When a slab model of the (11-20) surface of La6Co2Pd (about 14 Å thick ({10-10} on the underlying hexagonal axes)) is calculated with HSE06, the electronic DOS in a window of about ±0.2 eV centered on the Fermi energy is 0.884 states/eV per atom.
We ran PBEsol on the (010) Ca6Pd5Ag surface (#65) (22.3 Å film) (remark: doubtful) and found that its electronic DOS in a window of about ±0.2 eV centered on the Fermi energy is 0.297 states/eV per atom.
When the (100) FePt3Ga surface (#15) (8.7 Å film) is calculated with HSE06, the electronic DOS in a window of about ±0.2 eV centered on the Fermi energy is 0.358 states/eV per atom, the degree of spin polarisation around E_F is -11.00 % and the maximum local spin moment is 3.749 μB.
We ran PBEsol+SOC on the (110) B1 PuTe surface (4.3 Å film) and found that its electronic DOS in a window of about ±0.2 eV centered on the Fermi energy is 3.582 states/eV per atom, its maximum local spin moment is 5.308 μB and its maximum absolute m_orb over all atomic sites is 2.517 μB.
We ran rMS-RPBEl on TaNbMo2 (#123) and found that its electronic DOS in a window of about ±0.2 eV centered on the Fermi energy is 0.600 states/eV per atom and its average Fermi velocity is 7.337 10⁵ m/s.
We ran PBEsol on the (100) SrIrGe3 surface (#107) (8.9 Å film) and found that its electronic DOS in a window of about ±0.2 eV centered on the Fermi energy is 0.480 states/eV per atom.
When the (11-20) Co3Ni2Ag surface (#187) (5.1 Å film) is calculated with HSE06 (remark: doubtful: the cells may be in different spin or electronic states, so their differences needn't come from the stated change), the electronic DOS in a window of about ±0.2 eV centered on the Fermi energy is 0.151 states/eV per atom, the degree of spin polarisation around E_F is 27.66 % and the maximum local spin moment is 2.164 μB.
We ran r²SCAN+rVV10 on Sc2PdCuAl4 (#38) and found that its electronic DOS in a window of about ±0.2 eV centered on the Fermi energy is 0.285 states/eV per atom.
We ran LDA on the (100) surface of Mg3ZnAl (C2/m) (10.4 Å film) and found that its electronic DOS in a window of about ±0.2 eV centered on the Fermi energy is 0.314 states/eV per atom.
When the (101) Nb5W4Al surface (#123) (6.4 Å film) is calculated with PBEsol, the electronic DOS in a window of about ±0.2 eV centered on the Fermi energy is 1.100 states/eV per atom.
We ran r²SCAN+SOC on the (110) surface of W4Mo5 (I4/mmm) (6.7 Å film) and found that its electronic DOS in a window of about ±0.2 eV centered on the Fermi energy is 0.811 states/eV per atom.
When the (100) Ti5Ge surface (#65) (7.8 Å film) is calculated with HSE06, the electronic DOS in a window of about ±0.2 eV centered on the Fermi energy is 0.603 states/eV per atom.
When the (10-10) Co2AlSi2 surface (#164) (10.1 Å film) is calculated with r2SCAN, the electronic DOS in a window of about ±0.2 eV centered on the Fermi energy is 0.481 states/eV per atom.
When the (010) surface of ZrCoGe (Pnma) (7.8 Å film) is calculated with optPBE-vdW, the electronic DOS in a window of about ±0.2 eV centered on the Fermi energy is 0.872 states/eV per atom.
When the (010) Ca6Pt5Ag surface (#65) (7.3 Å film) is calculated with r2SCAN (remark: doubtful: the k-mesh, or the interpolation on it, may be too coarse), the electronic DOS in a window of about ±0.2 eV centered on the Fermi energy is 0.250 states/eV per atom.
When the (110) surface of RuCoNi (I4mm) (10.8 Å film) is calculated with PBEsol, the electronic DOS in a window of about ±0.2 eV centered on the Fermi energy is 1.546 states/eV per atom, the degree of spin polarisation around E_F is -11.97 % and the maximum local spin moment is 1.519 μB.
We ran r²SCAN+SOC on the (001) HfNb2Sb surface (#63) (3.6 Å film) and found that its electronic DOS in a window of about ±0.2 eV centered on the Fermi energy is 1.142 states/eV per atom.
We ran r²SCAN-L on the (110) surface of Ta2NbRu (Fm-3m) (13.5 Å film) and found that its electronic DOS in a window of about ±0.2 eV centered on the Fermi energy is 0.785 states/eV per atom.
When the (110) La5PSb4 surface (#139) (12.7 Å film) is calculated with r²SCAN+D4, the electronic DOS in a window of about ±0.2 eV centered on the Fermi energy is 0.055 states/eV per atom.
We ran HSE06 on the (11-20) surface of Ti6GaN (R-3) (3.8 Å film) and found that its electronic DOS in a window of about ±0.2 eV centered on the Fermi energy is 0.695 states/eV per atom.
When the (010) MgCdTe2 surface (#12) (10.5 Å film) is calculated with r2SCAN (remark: doubtful), the electronic DOS in a window of about ±0.2 eV centered on the Fermi energy is 0.135 states/eV per atom.
When the (110) Nb4Ru5Zn surface (#123) (4.4 Å film) is calculated with PBEsol (remark: doubtful), the electronic DOS in a window of about ±0.2 eV centered on the Fermi energy is 0.888 states/eV per atom.
When SrLa7 (Immm) is calculated with PBEsol, the electronic DOS in a window of about ±0.2 eV centered on the Fermi energy is 1.559 states/eV per atom.
When the (11-20) La2BiTe surface (#166) (6.9 Å film) is calculated with PBEsol, the electronic DOS in a window of about ±0.2 eV centered on the Fermi energy is 0.532 states/eV per atom.
When the (100) Y2Au2Bi surface (#127) (7.9 Å film) is calculated with optB88-vdW, the electronic DOS in a window of about ±0.2 eV centered on the Fermi energy is 0.755 states/eV per atom.
We ran r2SCAN on MoNi5 (#189) and found that its electronic DOS in a window of about ±0.2 eV centered on the Fermi energy is 1.109 states/eV per atom.
We ran r²SCAN+SOC on the (001) Pt2Pd5 surface (#12) (6.1 Å film) and found that its electronic DOS in a window of about ±0.2 eV centered on the Fermi energy is 1.518 states/eV per atom.
When the (100) surface of HfZrMo (I4mm) (8.4 Å film) is calculated with SG4, the electronic DOS in a window of about ±0.2 eV centered on the Fermi energy is 1.362 states/eV per atom.
When the (100) PdAuAg surface (#5) (6.9 Å film) is calculated with PBEsol, the electronic DOS in a window of about ±0.2 eV centered on the Fermi energy is 0.439 states/eV per atom.
We ran r2SCAN on the (0001) NiCu2 surface (#164) (6.1 Å film) and found that its electronic DOS in a window of about ±0.2 eV centered on the Fermi energy is 0.611 states/eV per atom.
When the (100) surface of HfRhNiZn (I-4m2) (10.1 Å film) is calculated with r2SCAN, the electronic DOS in a window of about ±0.2 eV centered on the Fermi energy is 0.531 states/eV per atom.
We ran HSE06 on the (100) surface of In8Sn3 (C2/m) (10.2 Å film) and found that its electronic DOS in a window of about ±0.2 eV centered on the Fermi energy is 0.339 states/eV per atom.